DFT results

compound; symmetry; system; theory; result
scheelite-type LiBiF4; -; (101) surface, 14.3 Å film; HSE06; theoretical smallest direct gap 6.337 eV
Ni2SeTe2; P-1, no. 2; (001) surface, 9.9 Å film; r2SCAN+rVV10; density of states within about 0.2 eV of the Fermi level 0.612 states/eV per atom
Nb6RuAu; Pm-3, no. 200; Ru-site Cu, 1 in 4; PBEsol; substitution energy 1.3 eV
Sr2Ca2SO3; Imm2, no. 44; -; vdW-DF-C09; energy of formation -2.8 eV/atom